First-principles data

a (110)-oriented L21 GaCo2Ta surface (t_film = 8.3 Å) was studied in MS-B86bl, where its density of states within about 0.2 eV of the Fermi level equals 0.538 states/eV per atom, its spin polarisation near the Fermi level equals 10.24 % and its largest spin moment on one atom equals 0.999 μB.